P42/nmc-phase ZrO₂ whose cation sites are 6.25% Al and whose anion sites are 3.12% Cl, stress-free, one quasi-random Zr30Al2O62Cl2 cell / DFT-LDA (remark: the same calculation in r2SCAN+rVV10 missed its lab check) / mean static relative permittivity at constant strain: 39.5 / smallest principal static relative permittivity, strain-clamped: 19.7 / intermediate principal static dielectric constant (strain-clamped): 47.1 / largest eigenvalue of the static dielectric tensor at fixed strain: 51.6
Ti-doped polar orthorhombic HfO₂ (Pca2₁) with Ti on 6.25% of cation sites, (001) film at +1% biaxial strain, one quasi-random Hf30Ti2O64 cell, uniform polarization reversal with the polar and spacer layers swapping roles / r2SCAN+rVV10 / mean anion displacement relative to the cations: 0.535 angstrom / average dynamical charge per anion along the switching path: -1.91 e
Ta₂N (tantalum heminitride) in P3̄1m, Sᵢ migration, at rest S takes a site of N and pushes that atom out, at the highest saddle for diffusion within the (001) plane, S next to 6 Ta and 2 N, host Ta displaced off the lattice sites / r2SCAN meta-GGA / Bader charge on S: -1.24 e / S Bader volume: 15.2 Å^3
amorphous In-Ga-Zn oxide (In:Ga:Zn = 3:1:2), O atom (bonded to 1 In, 1 Ga and 2 Zn; 3.67 Å from the defect) at interstitial H (charge -1; as a hydroxyl; nearest metals Zn at 2.4 Å, Zn at 2.5 Å, Ga at 2.9 Å, Ga at 3.2 Å and In at 3.3 Å) / r2SCAN meta-GGA (remark: not checked against measurements; a learned potential made the glass; it may ionize in a larger cell; metals trap two of the electrons, and in HSE06 such forms are almost never as stable as charge +1; includes a lasting rearrangement of the glass; without the cell's charged background, about 0.2 eV higher per unit of positive charge; with the core hole its sign may differ) / O 1s BE shift (initial state only) vs. mean O BE of the defect-free film: 0.38 eV / O 1s binding energy shift without final-state effects, relative to the same atom in the absence of the defect: -0.21 eV
gaseous BiMe, name: methylbismuth / G0W0@ωB97X-D3(BJ)//ωB97X-D3(BJ) (remark: not checked against measurements) / IE of occupied level 7, numbered from the top with degenerate levels merged: 22.2 eV
P on Si's site with added H near the interface of HfO2/SiO2 on Si(001), 2.1 Å into the Si from interface 1, the upper (001) face of Si against SiO2 / r2SCAN meta-GGA (remark: one site in one model; includes a wider rearrangement of the stack; not checked against measurements) / energy released on trapping interstitial hydrogen from 6.5 Å inside the silicon (positive if bound, Fermi energy at the silicon valence band top): 1.33 eV / binding energy relative to interstitial H at a depth of 6.5 Å in the Si (positive if bound) with the Fermi level at Si midgap: 2.08 eV / binding energy E_b vs. H_i located 6.5 Å into the Si (E_F at the Si CBM, positive = bound): 2.12 eV
Al(CH₃O)(CH₃)₂* → Al(CH₃O)(CH₃)* + CH₃* on D0₂₃ ZrAl₃(110) (Al-terminated) / optB88-vdW//rev-vdW-DF2 (remark: the same calculation in rev-vdW-DF2 missed its lab check; no saddle, as the path falls straight to the products; the top lies below the separated reactants or products) / energy of the highest point on the proposed path relative to the adsorbed reactant: -0.07 eV / E_max(proposed path) − E(gas-phase reactant): -2.00 eV
unsaturated bond on a Ge atom bonded to three other Ge atoms, close to the interface of GeO₂ on Ge(001), 0.9 Å into the Ge from interface 1, total charge 0, reaction: Ge• + HCl → Ge-Cl + H / LC-ωPBE + transition-state theory with a kT/h prefactor (remark: one path at one site in one model; an end point may not be fully relaxed; may include a change elsewhere in the stack; not checked against measurements) / base-10 logarithm of the zero-point-corrected forward rate in s⁻¹ at 125 °C: -4.1 / base-10 logarithm of the zero-point-corrected forward rate in s⁻¹ at 400 °C: 3.1 / log10(k_rev/s⁻¹) with zero-point energy correction at 125 °C: 5.5 / log10(k_rev/s⁻¹) with zero-point energy correction at 400 °C: 8.8
abstraction reaction Ta(CH₃O)₅ + F → Ta(CH₃O)₄(HCHO) + HF in the gas phase / PBE0-D3(BJ)//ωB97X-D3(BJ) (remark: the same calculation in ωB97M-V missed its lab check on transition metals' reaction enthalpies) / enthalpy change from reactants to products at 298 K: -173.5 kJ mol⁻¹
bare W(110), O atom (in C5H13O2Si; bonded to C and Si, and to W of the surface; one of 2 alike) of reacted Si(nPr)(OMe)3 (split into C5H13O2Si (on W) and CH3O (on W)), coverage 0.67 per nm² / RPBE ΔSCF on r2SCAN+rVV10 geometries (remark: its lab check passed, but had no case like this; other products may be lower) / O 1s binding energy (referenced to the Fermi level, calibrated to one measured line): 532.43 eV
amorphous In-Zn oxide (In:Zn = 2:1), O atom (bonded to 3 In and 1 Zn; 2.93 Å from the defect) at interstitial H (charge -1; as H on metal; nearest metals Zn at 1.9 Å, In at 2.0 Å, Zn at 2.1 Å, Zn at 2.8 Å and In at 3.3 Å) / r2SCAN meta-GGA (remark: not checked against measurements; a learned potential made the glass; usually not the lowest form at this charge; without the cell's charged background, about 0.2 eV higher per unit of positive charge; with the core hole its sign may differ) / O 1s BE shift (initial state only) vs. mean O BE of the defect-free film: -0.34 eV / O 1s binding energy shift without final-state effects, relative to the same atom in the absence of the defect: -0.08 eV
AlN (aluminium nitride), complex formed by C at the N position and Zn at the Al position (CN–ZnAl), charge -1, spin 1/2, about C3v symmetry, nucleus: Al with 4 N at 1.89 to 1.93 Å, 2.86 Å from the atom with the most spin / HSE06 hybrid DFT (remark: the isotropic part lacks core polarization) / aluminum-27 A-tensor principal value closest to zero: -1.15 MHz / intermediate-magnitude principal value of the ²⁷Al hyperfine tensor: -2.56 MHz / principal ²⁷Al hyperfine coupling of largest magnitude: -2.56 MHz
a shorted capacitor of polar (Pca21) Hf0.5Zr0.5O2 (001) between Si-ended CoSi2(001) electrodes, 8 cation planes thick, ordered alloy, fluorite-type CoSi2 strained to fit the film, abrupt single-domain model, polarization counted from cubic fluorite, with 1/2 O removed and 1/2 N added for each outermost cation at its top interface, at the bottom electrode / PBEsol on r2SCAN+rVV10 geometries (remark: the same calculation in r2SCAN+rVV10 missed its lab check; the electrode is strained by up to 5.1%; includes any change in the interface's bonding) / electron barrier change ΔΦ_n upon polarization switching (away from the electrode minus toward it): 0.05 eV
single Al atom adsorbed on Rh(111) at a biaxial strain of −1.5% / transition-state theory on r2SCAN+rVV10 with PBEsol's prefactor (remark: not checked against measurements; the slab's magnetism may be an artefact) / site-to-site jump frequency per path along the easiest direction at 25 °C: 2.1e+09 s⁻¹ / site-to-site jump frequency per path along the easiest direction at 100 °C: 9.6e+09 s⁻¹ / site-to-site jump frequency per path along the easiest direction at 250 °C: 5.4e+10 s⁻¹ / site-to-site jump frequency per path along the easiest direction at 400 °C: 1.4e+11 s⁻¹
near-interfacial O_i defect in an a-HfO₂/a-In₂O₃ stack, 1.1 Å into the amorphous In2O3 from interface 2, bonded to 2 In + 1 O at charge +2, bonded to 1 Hf + 3 In at charge -2 / TASK (remark: one site in one model; the glass itself may hold the carrier; includes a wider rearrangement of the stack; the defect moves or rebonds away from this site; not converged with the cell's size; the same calculation in HSE06 missed its lab check) / (0/-2) charge transition level above the VBM of amorphous In₂O₃: 0.93 eV
single C adatom on the Nb(100) surface / transition-state theory on r2SCAN+rVV10 (remark: this method missed its lab check on barriers) / site-to-site jump frequency per path along the easiest direction at 25 °C: 1.6e-19 s⁻¹ / site-to-site jump frequency per path along the easiest direction at 100 °C: 4e-13 s⁻¹ / site-to-site jump frequency per path along the easiest direction at 250 °C: 8.3e-06 s⁻¹ / site-to-site jump frequency per path along the easiest direction at 400 °C: 0.095 s⁻¹
4-atom In cluster on TiN(111) capped by 1 ML NH occupying the N sites of the following layer, lowest flat-lying form / r2SCAN+rVV10 (remark: an idealized termination) / d_min(In-In) in the cluster: 3.18 angstrom / distance to the nearest surface N atom: 2.35 angstrom / Bader net charge on the supported cluster (positive = electron-deficient): 2.55 e / cluster net spin magnetic moment from Hirshfeld analysis: 0.0 μB / adhesion energy from a single-point free-cluster reference at the supported geometry (positive if bound): 3.26 eV
single Cr adatom on the Al(100) surface / transition-state theory on RPBE with r2SCAN+rVV10's prefactor (remark: the same calculation in r2SCAN+rVV10 missed its lab check on barriers; the prefactor is assumed, and may be tenfold off) / surface exchange rate per path for the adatom at 25 °C: 2e+09 s⁻¹ / surface exchange rate per path for the adatom at 100 °C: 9.5e+09 s⁻¹ / surface exchange rate per path for the adatom at 250 °C: 5.5e+10 s⁻¹ / surface exchange rate per path for the adatom at 400 °C: 1.5e+11 s⁻¹
TaB₂ (tantalum diboride) in P6/mmm, Fe at the Ta position (FeTa) / RPBE on r2SCAN geometries (remark: not checked against measurements) / Fe impurity formation energy, referenced to bulk Fe and bulk Ta: 1.00 eV
gas-phase abstraction dicarbonyl(ethylcyclopentadienyl)rhodium + CH₃ → Rh(cyclo[C(CHCH₃)CHCHCHCH])(CO)₂ + CH₄ / ωB97M-V//ωB97X-D3(BJ) / Eckart tunneling correction factor for the highest transition state at 100 °C: 6.1 / Eckart tunneling correction factor for the highest transition state at 200 °C: 2.9 / Eckart tunneling correction factor for the highest transition state at 300 °C: 2 / Eckart tunneling correction factor for the highest transition state at 400 °C: 1.7
gas-phase protolysis TiCpCl3 + HI → TiCpCl2I + HCl / r2SCAN-D4//ωB97X-D3(BJ) (remark: the same calculation in ωB97M-V missed its lab check on activation energies) / ΔH‡(298 K) relative to separated reactants on the singlet surface: 53.2 kJ mol⁻¹
bare monoclinic ZrO2(-111), surface Zr atom (bonded to 6 O, and to F of the adsorbate; 1.1 Å below the adsorbate-free surface's top heavy atom) beside intact adsorbed CHF3, coverage 0.75 per nm² / r2SCAN ΔSCF on r2SCAN+rVV10 geometries (remark: its lab check passed, but had no case like this; its calibration, in a metal, may not carry over; less sure for a transition metal in a compound) / Zr 3d5/2 core-level binding energy (CLBE, from the surface's pre-adsorption vacuum level, aligned to one measured peak): 186.94 eV
cluster of 6 tantalum atoms on a silanized, (101)-oriented α-cristobalite SiO₂ substrate with 2.4 trimethylsilyloxy and 2.4 OH groups per square nanometre / r2SCAN+rVV10 (remark: this method missed its lab check; reactions weren't searched for, so a lower one may exist) / energy of the configuration with broken surface bonds relative to the lowest-energy intact one: -5.91 eV
CH₃CHOH adsorbed on Ru(0001) precovered with p-cymene at 0.6 molecules per nm², 1.59 nm² cell, cymene: p-cymene / RPBE//rev-vdW-DF2 (remark: the same calculation in rev-vdW-DF2 missed its lab check on clean surfaces; the clean surface's cell may differ in width) / ΔΔE_ads vs. clean surface (positive = weaker binding): 0.13 eV
hydroxylated monoclinic HfO2(001), with 7.6 bridging OH per nm², band of the antisymmetric Si-C stretch of CH3 bonded to Si (mixed with the rock of CH3 bonded to Si; 2 modes per cell) at the reacting site after the step O-H* + SiMe3(NMe2) → O-SiMe3* + HNMe2, 1.1 nm² cell / rev-vdW-DF2 (remark: not checked against measurements; the product may have lower forms) / IR intensity per cell with the field normal to the surface: 0.4 km/mol
Si (elemental silicon), complex formed by substitutional Pt and substitutional Sn (PtSi–SnSi), charge 0, atom: Si with 3 Si at 2.32 to 2.36 Å and 1 Pt at 2.33 Å, 2.3 Å from the defect / PBEsol ΔSCF on r2SCAN geometries (remark: such values missed their lab check; the ground state's spin is unsure; one k-point can split like atoms by about 0.3 eV; the frozen core may make Si's shifts 10 to 20% too large) / Si 2p binding energy shift with respect to the pristine bulk: -0.58 eV
vacuum-separated Hf₀.₅Zr₀.₅O₂ (001) slab containing 6 cation layers and constructed from the monoclinic structure (space group P21/c), Hf and Zr in alternate planes, 2×1 cell, bare, doped with 1 Be for Hf and 1 O vacancy per 53 Å² cell, dopants in the second cation layer at the face with the lower vacuum level before doping / r2SCAN+rVV10 (remark: not checked against measurements; the k-mesh can miss a band edge) / ionisation potential at the surface with the higher vacuum level before doping: 8.13 eV / ionisation potential at the surface with the lower vacuum level before doping: 8.15 eV / χ, face with the higher vacuum level pre-doping: 3.68 eV / χ at the face whose vacuum level was lower before doping: 3.70 eV / calculated bandgap energy (counting any surface states): 4.45 eV
α-aluminium oxide in R3̄c, complex formed by La at the Al position and interstitial Cu (La_Al–Cuᵢ), charge +1, atom: Cu with 6 O at 2.02 to 2.12 Å and 2 Al at 2.17 to 2.26 Å, part of the defect / r2SCAN ΔSCF (remark: such values missed their lab check, which had only other elements) / Cu 2p XPS chemical shift vs. Cu on the Al site (q = -2): 2.71 eV / initial-state term of ΔE_B(Cu 2p) (reference: Cu on the Al site, defect charge -2): 2.64 eV / final-state contribution to the Cu 2p core-level shift relative to Cu on the Al site in charge state -2: 0.07 eV
complex of one oxygen vacancy and 2 hydrogen atoms near the interface of amorphous Al₂O₃ with the β-Ga₂O₃(2̄01) substrate, 3.1 Å into the amorphous Al2O3 from interface 1 / TASK (remark: one site in one model; one charge is only metastable; the passivant doesn't stay bonded at the defect; its depth differs with its charge; the same calculation in HSE06 missed its lab check) / (+4/+3) charge-state transition level above the valence-band edge of β-Ga₂O₃: 4.30 eV
an O dangling bond (backed by one Si) near the interface of SiO2 on Si0.5Ge0.5(001) strained to Si, 5.3 Å into the amorphous SiO2 from interface 1, total charge 0, reaction: O-H + H′2 → O-H′ + HH′ / r2SCAN meta-GGA (remark: one path at one site in one model; the reactants have a lower arrangement; the same calculation in HSE06 missed its lab check) / E_IS − [E(neutral passivated site) + E(H₂, gas)]: 0.13 eV
CH₄(ads) on the mixed Sc–Si termination of ScSi(010) (unit cell edges c < a < b) / rev-vdW-DF2 (remark: this method missed its lab check) / adsorption energy ΔE_ads (exothermic negative): -0.26 eV
anatase TiO2 with 4 V for Ti and 1 Ti vacancy in 12 formula units, lowest arrangement found, stress-free, space group P1, the ideal anatase cell's axes a ≤ b / DFT-LDA (remark: the same calculation in PBEsol on the r2SCAN+rVV10 structure missed its lab check) / electronic dielectric constant along a: 7.14 / bb component of the electronic dielectric tensor: 6.98 / clamped-ion dielectric constant in the c direction: 6.38